Calculated properties

According to r2SCAN, the (10$\bar{1}$1)[1$\bar{2}$10] symmetric tilt grain boundary of hcp Hf has a shortest Hf-Hf contact of 2.97 Å.
At the r2SCAN level, m-HfO$_2$ (012) twin boundary (remark: a lower structure may exist; may depend on the cell's size; the boundary is a wide layer) shows a minimum Hf-Hf separation of 3.04 Å, a d$_{min}$(Hf-O) of 2.01 Å and a minimum O-O separation of 2.50 Å.